Crystal; Functional; Remark; Dimerization energy per dimer, negative if bound [eV]
gaseous Ga(OCH3)3; RPBE//r²SCAN+rVV10; only r2SCAN+rVV10 has a lab check's verdict; -1.21
gaseous InF2Br; rev-vdW-DF2//r²SCAN+rVV10; only r2SCAN+rVV10 has a lab check's verdict; -1.79
gaseous AlCl3; r²SCAN+rVV10; -; -1.44